Computed values

r2SCAN meta-GGA run on BaEu2NiO5 [No. 71], Rb_Ba center, 1 in 4 (remark: doubtful: it includes the strain energy of another functional's geometry) finished: substitution energy = 2.98 eV
HSE06 hybrid DFT run on MnNi2Al3, slab model of the (110) surface, about 8 Å thick, with In for the outermost Al finished: net spin moment = 0.50 μB per atom
r2SCAN+rVV10 run on BaPd2P4 [No. 139] finished: N(E) within ~0.2 eV of EF = 0.271 states/eV per atom
optB88-vdW run on BaAu(100) [No. 62], 4.1 Å film finished: WF = 2.23 eV
r2SCAN+D3(BJ) run on CdSn3Zn2O6 [No. 6], Cl_O center (site 3 of 6), 1 in 12 (remark: doubtful: a label or description may not fit the structure that was computed) finished: mean dopant–neighbour distance over the 4 closest atoms = 2.734 Å
HISS run on V4Mo5 [C2/m], neutral V vacancy (site 1 of 2), 36-atom cell finished: N(E) within ~0.4 eV of EF = 0.585 states/eV per atom
HSE06 hybrid DFT run on HfNb2C3(10-10) [No. 164], 8.3 Å film finished: calculated band gap Eg = 0.00 eV
PBEsol+DMFT run on FeGa5 [No. 140] finished: largest long-lived d-shell local moment in the paramagnetic state = 0.578 Bohr magnetons, maximum short-time (τ = 0) d-shell moment = 1.764 Bohr magnetons
r2SCAN meta-GGA run on Sr2B2S5 [No. 1], neutral V_Sr center (10-fold site), 36-atom cell finished: mean radial displacement of the defect's first coordination shell (positive outward) = 0.166 Å, largest host-atom relaxation distance = 0.900 Å
HSE06 hybrid DFT run on Ti3V2N4(001) [No. 12], 12.4 Å film finished: WF = 3.88 eV
HSE06 hybrid DFT run on lanthanum diarsenide (LaAs2) [No. 14] finished: calculated band gap Eg = 0.44 eV
r2SCAN meta-GGA run on Mg3BN3 [P63/m], neutral B-on-N antisite, 28-atom cell finished: total spin magnetic moment of the cell = 2 Bohr magnetons, maximum local spin moment = 0.547 Bohr magnetons
r2SCAN meta-GGA run on AgCuPS4 [No. 82] finished: N(E) within ~0.4 eV of EF = 0.553 states/eV per atom
DFT (PBEsol) run on MgVO3 [No. 63], Ga_V center, 1 in 6 finished: total spin magnetic moment of the cell = 4 Bohr magnetons, maximum local spin moment = 0.646 Bohr magnetons
r2SCAN+SOC run on BaPdAuGe2 [Cmme], K substituting for Ba, 1 in 6 finished: N(E) within ~0.4 eV of EF = 0.475 states/eV per atom
r2SCAN meta-GGA run on LaYSn2 [No. 6] finished: polycrystalline transverse sound velocity = 2.272 km/s, Debye temperature from elastic wave velocities = 242.5 K
r2SCAN+rVV10 run on Sc2ZrNi4Si4 [No. 71], Pb_Si center (6-fold site), 1 in 16 finished: N(E) within ~0.4 eV of EF = 0.504 states/eV per atom
r2SCAN meta-GGA run on LaIrRhAs2 [Cmme], Si substituting for As (4-fold site), 1 in 12 finished: N(E) within ~0.4 eV of EF = 0.560 states/eV per atom
DFT (PBEsol) run on TiNb5C3 [No. 146], neutral V_C center, 36-atom cell, from the pure elements finished: E_form = 2.73 eV
DFT (PBEsol) run on TiCrMnAl(110) [No. 216], 6.3 Å film (remark: doubtful) finished: net spin moment = 1.05 μB per atom
r2SCAN meta-GGA run on MgRh4Se8 [F-43m], (001) surface, 10.4 Å film finished: specific surface energy = 0.40 J/m2
HSE06 hybrid DFT run on AgTlSnF6 [No. 149], neutral Ar_i center, 27-atom cell finished: calculated largest energy gap near the Fermi level = 4.676 eV, calculated HOMO-LUMO gap = 4.676 eV
HSEsol run on BaGa [No. 194] finished: N(E) within ~0.2 eV of EF = 0.963 states/eV per atom
r2SCAN meta-GGA run on WS3 [Pm-3m] finished: volume = 25.3 Å³/atom
DFT-LDA run on MgRhZn(001) [No. 139], 6.8 Å film (remark: doubtful: it includes the strain energy of another functional's geometry) finished: specific surface energy = 1.02 J/m2
HSE06 hybrid DFT run on LiCaSb(001) [No. 62], 8.2 Å film finished: EA = 1.76 eV
DFT (PBEsol) run on NaCl-type cadmium selenide, Te_Se center, 1 in 27 finished: substitution energy = 0.59 eV
WC run on KHBr2 [No. 140], Se_Br center, 1 in 16 finished: total spin magnetic moment of the cell = 1 Bohr magnetons, maximum local spin moment = 0.663 Bohr magnetons
DFT (PBEsol) run on Li6NCl3 [No. 164], neutral V_Li center (next to 3 Li and 3 N), 40-atom cell finished: total spin magnetic moment of the cell = 1 Bohr magnetons, maximum local spin moment = 0.280 Bohr magnetons
r2SCAN meta-GGA run on WRu6Al5(010) [No. 65], 6.3 Å film finished: N(E) within ~0.2 eV of EF = 0.625 states/eV per atom
HSE06 hybrid DFT run on ScHfCu(110) [No. 107], 11.1 Å film finished: N(E) within ~0.2 eV of EF = 0.750 states/eV per atom
DFT-LDA run on Hf2AsP(11-20) [No. 160], 10.9 Å film finished: calculated band gap Eg = 0.00 eV